Computed values

## clean Si(001)-2×1, reaction SiH4(g) → SiH3* + H* (dissociative adsorption) at neighbouring atoms of two dimers in one row (bare Si and bare Si), 2.36 nm² cell
r2SCAN+rVV10 results
remark: not checked against measurements
adsorption energy of the reactant before it reacts (negative values mean binding): -0.43 eV

## a-SiO₂ with 4.1 OH/nm², reaction O-H* + SiMe3Cl → O-SiMe2Cl* + CH4 (first ligand exchange), 1.45 nm² cell
rev-vdW-DF2//r2SCAN+rVV10 results
remark: not checked against measurements; one patch of a glass that a learned potential made
adsorption energy of the reactant before it reacts (negative values mean binding): -0.82 eV
E_rxn (separated products vs. separated reactants): -1.64 eV
pre-desorption reaction energy, from separated reactants to adsorbed products: -1.81 eV
E_des of the gaseous product: 0.17 eV

## H-covered GaN(0001), reaction AlCl3(g) + H* → AlCl2* + HCl(g) (exchange with a surface group; the molecule's Cl atom bonds to the surface group's H atom, and the rest of the molecule stays on the surface) at a surface Ga atom, H on three top atoms in four, 1.05 nm² cell
r2SCAN+rVV10 results
remark: not checked against measurements
adsorption energy of the reactant before it reacts (negative values mean binding): -1.65 eV
E_rxn (separated products vs. separated reactants): 0.03 eV
pre-desorption reaction energy, from separated reactants to adsorbed products: -0.73 eV
E_des of the gaseous product: 0.76 eV

## β-Si3N4(0001) with 6.0 NH2 and 6.0 NH per nm², reaction N-H* + AlMe3 → N-AlMe2* + CH4 (first ligand exchange), 1.50 nm² cell
ωB97M-V//r2SCAN+rVV10 results
remark: not checked against measurements
adsorption energy of the reactant before it reacts (negative values mean binding): -1.46 eV
E_rxn (separated products vs. separated reactants): -1.33 eV
E_rxn at the most stable site found (separated products vs. separated reactants): -1.80 eV
pre-desorption reaction energy, from separated reactants to adsorbed products: -1.50 eV
E_des of the gaseous product: 0.17 eV

## bare Ge(100), with buckled dimers (p(2×2)), etch step CF4(g) → CF3 (on 1 Ge) + F (on 1 Ge) (CF4 breaking its C-F bond), 1.28 nm² cell
rev-vdW-DF2//r2SCAN+rVV10 results
remark: not checked against measurements
ΔE_ads before reaction (negative if bound): -0.15 eV
reaction energy relative to the separated reactants: -1.23 eV

## clean monoclinic HfO₂(1̄11) surface, etch step COF2(g) → COF (on 1 Hf and 1 O) + F (on 1 Hf) (COF2 breaking its C-F bond), 1.31 nm² cell
HSE06-D3(BJ)//r2SCAN+rVV10 results
remark: not checked against measurements
ΔE_ads before reaction (negative if bound): -0.70 eV
reaction energy relative to the separated reactants: -3.00 eV

## uncovered Rh(111) surface, reaction N2H4 → NH2* + NH2* (dissociative adsorption), 0.99 nm² cell
r2SCAN+rVV10 results
remark: not checked against measurements; r2SCAN+rVV10's magnetism here may be an artefact
adsorption energy of the reactant before it reacts (negative values mean binding): -1.72 eV
reaction energy from separated reactants to product: -3.10 eV

## Si₀.₅Ge₀.₅(001) 2×1 surface with spectator H adatoms away from the reaction site, its in-plane lattice fixed to that of Si (−2.0% strain), reaction SiHCl3(g) → SiHCl2* + Cl* (dissociative adsorption; SiHCl2 goes to the Ge atom and Cl to the Si atom) at the two atoms of one dimer (bare Si and bare Ge), 2.36 nm² cell
HSE06-D3(BJ)//r2SCAN+rVV10 results
remark: not checked against measurements; one random arrangement of the alloy
adsorption energy of the reactant before it reacts (negative values mean binding): -0.64 eV
reaction energy from separated reactants to product: -2.37 eV

## GaAs (111)A (clean, 2x2 reconstruction), reaction CBr4(g) → CBr3* + Br* (dissociative adsorption; CBr3 goes to the As atom and Br to the Ga atom) at two bonded surface atoms (bare Ga and bare As), 1.66 nm² cell
HSE06-D3(BJ)//r2SCAN+rVV10 results
remark: not checked against measurements
adsorption energy of the reactant before it reacts (negative values mean binding): -0.80 eV
energy of reaction from isolated reactants to product, at the best site identified: -1.46 eV

## adsorbate-free Si₀.₂₅Ge₀.₇₅(001)-(2×1), reaction AsH3(g) → AsH2* + H* (dissociative adsorption) at the two atoms of one dimer (bare Si and bare Si), 2.51 nm² cell
rev-vdW-DF2//r2SCAN+rVV10 results
remark: not checked against measurements; one random arrangement of the alloy
adsorption energy of the reactant before it reacts (negative values mean binding): -0.81 eV
reaction energy from separated reactants to product: -2.16 eV

## Si₀.₇₅Ge₀.₂₅(001) 2×1 surface with spectator H adatoms away from the reaction site, reaction SiH2Cl2(g) → SiH2Cl* + Cl* (dissociative adsorption) at the two atoms of one dimer (bare Si and bare Si), 2.41 nm² cell
RPBE//r2SCAN+rVV10 results
remark: not checked against measurements; one random arrangement of the alloy
adsorption energy of the reactant before it reacts (negative values mean binding): 0.11 eV
reaction energy from separated reactants to product: -1.65 eV

## bare 4H-SiC(11-20), etch step CH3F(g) → CH3 (on 1 Si) + F (on 1 Si) (CH3F breaking its C-F bond), 1.07 nm² cell
r2SCAN+rVV10 results
remark: not checked against measurements
ΔE_ads before reaction (negative if bound): -0.81 eV

## clean In₂O₃(111) slab with the bixbyite structure, ligand transfer O* + SiF4 → O-SiF3* + F*, which hands F to a top In atom (originally bonded to 5 O), 1.78 nm² cell
RPBE//r2SCAN+rVV10 results
remark: not checked against measurements
ΔE_ads before reaction (negative if bound): -0.01 eV

## hydroxylated monoclinic ZrO2(-111), with 4.5 bridging OH per nm², reaction O-H* + HfCl4 → O-HfCl3* + HCl (first ligand exchange), 1.33 nm² cell
RPBE//r2SCAN+rVV10 results
remark: not checked against measurements; a more strongly bound state lies off this path
adsorption energy of the reactant before it reacts (negative values mean binding): -1.15 eV

## molybdenum (110) surface with half a monolayer of oxygen adsorbed in three-fold hollows in a (2×1) pattern, reaction ZnEt2 → ZnEt* + Et* (dissociative adsorption), 1.12 nm² cell
RPBE//r2SCAN+rVV10 results
remark: not checked against measurements
adsorption energy of the reactant before it reacts (negative values mean binding): 0.48 eV
reaction energy from separated reactants to product: -0.23 eV

## clean AlN(101̄0) surface, reaction AlCl3(g) → AlCl2* + Cl* (dissociative adsorption; AlCl2 goes to the N atom and Cl to the Al atom) at two bonded surface atoms (bare Al and bare N), 1.23 nm² cell
HSE06-D3(BJ)//r2SCAN+rVV10 results
remark: not checked against measurements
adsorption energy of the reactant before it reacts (negative values mean binding): -4.66 eV
reaction energy from separated reactants to product: -4.74 eV

## bare Ru(0001), reaction MoCl5 → MoCl4* + Cl* (dissociative adsorption), 1.01 nm² cell
rev-vdW-DF2//r2SCAN+rVV10 results
remark: not checked against measurements
adsorption energy of the reactant before it reacts (negative values mean binding): -5.23 eV
energy of reaction from isolated reactants to product, at the best site identified: -5.90 eV